DFT results

Cd1 Hg5 S4 Se2 (P1, #1) by HSE06+D3(BJ) → calculated energy band gap 1.65 eV